DFT results

PET-OMat-S (machine-learned potential) run on D03 trimanganese silicide, uniaxial [001] strain of -1.2% finished: frequency of the lowest Γ-point optical mode (negative values denote imaginary frequencies) = 225.5 cm^-1
r²SCAN run on hexagonal ZrTiBSe [#187], constrained to the ZrTiCSe lattice finished: bulk resistivity at room temperature = 28.1 uOhm cm
r²SCAN+D3(BJ)-ATM+SOC run on triclinic AgAuN4Te2 [#2] finished: average volume per atom = 26.7 Å³ per atom
r²SCAN run on rhombohedral SrFeF6 [#148] (remark: doubtful: two programs disagree under PBEsol) finished: D_calc = 3.659 g/cm^3, ⟨dNN⟩ = 1.911 Å, lattice parameter a = 5.232 Å, c-axis lattice parameter = 14.79 Å, ⟨dNN⟩ (Sr site, 6-fold coordination) = 2.446 Å
AM05 run on rhombohedral Ba2Mg3In [#166], constrained to the Ba2Mg3Al lattice finished: near-Fermi-level density of states (DOS, window half-width ≈ 0.2 eV) = 0.818 states/eV per atom
HSE run on trigonal CdBeSSe [#156] finished: theoretical bandgap energy = 2.74 eV
GGA-PBEsol run on cubic Sn3P4 [#215] finished: frequency of the lowest Γ-point optical mode (negative values denote imaginary frequencies) = 72.04 cm^-1
r²SCAN run on orthorhombic Be2Cd2SeTe3 [#38] finished: E_f = -0.51 eV per atom
LDA run on In5GaAsPSb4 [Cm], +0.5% uniaxial strain along [100] finished: total energy per atom referenced to zero strain = 0.120 meV per atom, longitudinal stress in uniaxial tension (+) or compression (−) = 0.257 GPa
LDA run on cubic barium aluminum niobate [#225], uniaxial [111] strain of +2% finished: theoretical bandgap energy = 2.94 eV
rVV10 run on monoclinic SnPtS3Se [#8] finished: E_f = -0.44 eV per atom
HSE run on hexagonal RuPd5 [#189] (remark: without LO-TO splitting) finished: highest phonon wavenumber at q = 0 (without LO–TO splitting) = 203 cm^-1